V_Ga near the interface of Al2O3 on Ga-terminated GaAs(001), 0.1 Å into the GaAs from interface 1, the upper cation-terminated (001) face of GaAs against Al2O3, at a site bonded to 2 As + 3 O / r2SCAN (remark: one site in one model; one charge is only metastable; includes a wider rearrangement of the stack; the defect moves or rebonds away from this site; not converged with the cell's size; the same calculation in HSE06 missed its lab check) / (+1/-1) charge transition level above the VBM of GaAs: -0.04 eV
H_i near HfO2/Ga-terminated GaAs(001), 5.4 Å into the GaAs from interface 2, the lower cation-terminated (001) face of GaAs against HfO2, bonded to 1 As + 1 Ga at charge +1, bonded to 1 Ga at charge -1 / TASK (remark: one site in one model; a metastable level in HSE06; its depth differs with its charge; the same calculation in HSE06 missed its lab check) / (0/-1) charge transition level above the VBM of GaAs: 0.38 eV